Calculated properties

[HSE06] substitutional N on the O site plus added F near the a-SiO₂/a-InGaZnO₄ heterointerface (interface model 2), a-InGaZnO₄ side of interface 1, d = 3.5 Å (remark: one site in one model; the glass itself may hold the carrier; includes a wider rearrangement of the stack; this method missed its lab check): (+1/-2) charge transition level above the VBM of amorphous InGaZnO₄ = 2.20 eV
[HSE06] O vacancy with 2 N in place of 2 O beside it near the interface of amorphous Al₂O₃ on amorphous InGaZnO₄, a-InGaZnO₄ side of interface 1, d = 6.4 Å (remark: one site in one model; a metastable level; includes a wider rearrangement of the stack; this method missed its lab check): (+1/0) charge transition level above the VBM of amorphous InGaZnO₄ = 1.18 eV
[r2SCAN] Si_Hf near the a-HfO₂/a-InGaZnO₄ interface, 2.5 Å from interface 2 in a-HfO₂, coordinated by 6 O (remark: one site in one model; a metastable level in HSE06; the glass itself may hold the carrier; includes a wider rearrangement of the stack; the same calculation in HSE06 missed its lab check): (+2/+1) charge transition level above the VBM of amorphous InGaZnO₄ = 0.83 eV